An O atom (bonded to 2 In and 2 Zn; 3.76 Å from the defect) at an O vacancy (charge 0; the missing O was bonded to 3 In; nearest metals In at 1.3 Å, In at 1.9 Å, In at 2.6 Å, In at 3.6 Å and Zn at 3.8 Å) in amorphous In-Ga-Zn oxide (In:Ga:Zn = 3:1:2) was studied in LAK on r2SCAN geometries (remark: such values missed their lab check; a learned potential made the glass), where its ¹⁷O NMR quadrupolar coupling parameter C_Q equals 2.04 MHz. the F-loss channel forming GeH2F⁻ in DEA to gaseous GeH2F2 was studied in r2SCAN-D4//ωB97X-D3(BJ) (remark: not checked against measurements), where its thermodynamic energy threshold E_thr at 0 K equals 3.49 eV. Within DFT-HSE06, SrAlSi (P-6m2) (r2SCAN structure) is found to have a Sharvin conductance per unit area through the (0001) plane of 0.295 ×10¹⁵ S/m², a Sharvin conductance per unit area through the (10-10) plane of 0.407 ×10¹⁵ S/m², a Sharvin conductance per unit area through the (11-20) plane of 0.403 ×10¹⁵ S/m² and a Sharvin conductance per unit area through the (10-11) plane of 0.378 ×10¹⁵ S/m². a metal–ferroelectric–metal stack (P4mm BaTiO3 (001) film, TiC (001) electrodes, short-circuited) (16 cation planes thick, ending in TiO2 below and BaO above, rock-salt TiC strained to fit the film, abrupt single-domain model) was studied in TASK on r2SCAN+rVV10 geometries (remark: not checked against measurements; the electrode is strained by up to 8.2%; sensitive to the k-mesh; carriers spilled into the film in r2SCAN+rVV10, so barriers and fields reflect a pinned band edge, not the interface), where its change in mean electron barrier of both interfaces on polarization reversal (Pup − P_down) equals 0.77 eV. The etch step (*Si)2(*SiH)SiF + HF(g) → (*Si)(*SiH)SiF2 + *SiH (HF breaking the Si-Si back bond; doped with As; As in place of a subsurface Si, two bonds from the site) on Si(100)-2×1 with the dangling bond of every dimer atom saturated by one H (1.18 nm² supercell) was studied in RPBE//r2SCAN+rVV10 (remark: r2SCAN+rVV10 missed its lab check on barriers; a lower path may exist; a state is metallic, and so sensitive to the k-mesh; for very heavy doping, and the dopant's effect is uncertain by about 0.1 eV), where its E_act (adsorbed reactants → TS) equals 1.67 eV, its barrier height relative to the separated reactants equals 1.60 eV and its reverse barrier equals 1.84 eV. Within harmonic transition-state theory on RPBE//rev-vdW-DF2, SiCl* + H* → HCl* + Si* on the Ni-terminated δ-Ni2Si(100) surface (b < a < c) (remark: the surface itself rearranges) is found to have a log10 kb (s⁻¹ per site, unit coverages) at 300 °C of 7.3. One H2O molecule in OSG network (SiCOH) of composition Si30C10O55H30 with a third as many CH3 groups as silicon atoms (lowest-energy site in one cell, centered 2.68 Å from the nearest atom of the pristine glass, shortest contact H–O 2.14 Å) was studied in r2SCAN on r2SCAN+rVV10 geometries (remark: not checked against measurements; the glass is a bond-switching model), where its incorporation energy E_inc (free-gas reference, negative means bound) equals -0.34 eV. Within DFT-r2SCAN, a native O interstitial paired with a native O interstitial in baddeleyite-type hafnium oxide (charge +1, at a 3-fold site of O, C1 symmetry, atom: the defect's O with the longer distance to its nearest O, with 1 O and 3 Hf as neighbours) is found to have a single-atom spring constant k_max along the stiffest direction with all other atoms clamped of 27.8 eV/Å², an on-site force constant along the intermediate principal axis (all other atoms fixed) of 12.3 eV/Å² and an on-site IFC (softest axis, other atoms fixed) of 4.85 eV/Å². The etch step (*O)SiF3 + Cl2(g) → *OCl + SiClF3(g) (Cl2 breaking the last Si-O back bond; once the site has reacted with 1 HF) on α-quartz SiO2(0001) with 9.7 geminal silanols per nm² (1.44 nm² cell) was studied in HSE06-D3(BJ)//r2SCAN+rVV10, where its computed electronic band gap of the thin slab prior to the step, with surface states included equals 7.45 eV, its vacuum-aligned HOMO level of the starting slab equals -9.12 eV, its E_LUMO − E_vac of the slab before reaction equals -1.66 eV, its computed E_gap (thin slab, incl. surface states, TS) equals 4.49 eV, its computed thin-slab band gap including surface states after the reaction step and removal of any gaseous product equals 5.60 eV and its highest occupied energy level of the slab relative to vacuum after the reaction step and removal of any gaseous product equals -8.56 eV. An O atom (bonded to 2 In and 2 Zn; 3.24 Å from the defect) at an O vacancy (charge 0; the missing O was bonded to 2 In and 2 Zn; nearest metals Zn at 1.5 Å, In at 1.9 Å, In at 2.4 Å, Zn at 2.6 Å and Zn at 3.0 Å) in amorphous In-Zn oxide (In:Zn = 1:3) was studied in DFT-r2SCAN (remark: such values missed their lab check; a learned potential made the glass; it may ionize in a larger cell; includes a lasting rearrangement of the glass), where its ¹⁷O NMR quadrupolar coupling parameter C_Q equals 1.19 MHz and its asymmetry parameter η of the electric field gradient tensor equals 0.69. Within HSE06-D3(BJ)//r2SCAN+rVV10, the reaction MoCl5 → MoCl4* + Cl* at a full inhibitor layer of aniline (bound by aniline + OH* → C6H6N* + H2O; 3.9 per nm²) on amorphous Ta2O5 film surface with an areal OH density of 4.7/nm² (1.27 nm² surface unit cell) (remark: not checked against measurements; from a constrained structure, not a true saddle; its electronic state is in doubt; one patch of a glass that a learned potential made; the adsorbed precursor is ionized, so this holds only at about one per cell; the constraint may raise the top; the slab has a lower form) is found to have a surface reaction barrier starting from the adsorbed state of 1.96 eV. Within ωB97X-D3(BJ), gaseous PCl2(SMe)⁻ (doublet, anion of: dichloro(methanethiolato)phosphine) is found to have a Hirshfeld partial charge on phosphorus of 0.01 e, a lowest Hirshfeld partial charge on any Cl atom of -0.43 e, a max. Hirshfeld charge on one Cl atom of -0.41 e, a Hirshfeld charge on the methanethiolato ligand of -0.17 e, a Hirshfeld spin on P of 0.73 and a Hirshfeld Nα − Nβ for each Cl atom of 0.05. Within rev-vdW-DF2, Zr(NEtMe)4 adsorbed on bare W(110) (molecularly adsorbed at 0.67 per nm²) is found to have a shortest adsorbate–surface N–W distance of 2.29 Å. a SiF adlayer on the Si-terminated PtSi(011) surface (axes b < a < c) (1.58 nm² surface supercell) was studied in rev-vdW-DF2 (remark: not checked against measurements), where its mean formation energy per adsorbate at 0.6 per nm², referenced to HF(g), SiH4(g) and H2(g) equals -1.48 eV, its mean formation energy per adsorbate at 2.5 per nm², referenced to HF(g), SiH4(g) and H2(g) equals -1.60 eV, its mean formation energy per adsorbate at 7.6 per nm², referenced to HF(g), SiH4(g) and H2(g) equals -1.55 eV, its mean formation energy per adsorbate at 10.1 per nm², referenced to HF(g), SiH4(g) and H2(g) equals -1.45 eV, its mean formation energy per adsorbate at 11.4 per nm², referenced to HF(g), SiH4(g) and H2(g) equals -1.30 eV and its mean formation energy per adsorbate at 12.0 per nm², referenced to HF(g), SiH4(g) and H2(g) equals -1.22 eV. Within PBE0-D3(BJ), gaseous Sn(thd)2 (thd: 2,2,6,6-tetramethyl-3,5-heptanedionato) is found to have a r_min(Sn–O), centre to ligand of 2.136 Å, a d_max(Sn-O), center to ligand of 2.261 Å, an IAO charge on the central Sn of 0.98 e and a net atomic charge of the central tin atom by Bader partitioning of 1.46 e. Within transition-state theory on optB88-vdW//r2SCAN+rVV10 (no better than guessing on published processes), the initial uptake of tricarbonyl(trimethylenemethane)ruthenium after the inhibitor acetylacetone (enol) (100 Pa; a layer with a one-molecule gap in each cell wherever it stays) on bare Ru(0001) surface relative to amorphous HfO2 with 6.7 OH nm⁻² (precursor pressure of 10 Pa) (remark: r2SCAN+rVV10 missed its lab check on sticking probabilities; first steps on ideal surfaces, not a film's selectivity; one patch of a glass that a learned potential made; the limits are for a further step that takes 1 s or no time; this approach missed its lab check on selectivity; uptake on HfO2 may be too high; uptake on Ru(0001) is rough) is found to have a lower estimate of log10 of the relative uptake rate, Ru(0001) vs. HfO2, at T = 150 °C of 20.3, a lower estimate of log10 of the relative uptake rate, Ru(0001) vs. HfO2, at T = 250 °C of 17.1, an upper limit of log10 of the uptake rate on Ru(0001) over that on HfO2 at 150 °C of 22.2 and an upper limit of log10 of the uptake rate on Ru(0001) over that on HfO2 at 250 °C of 18.3.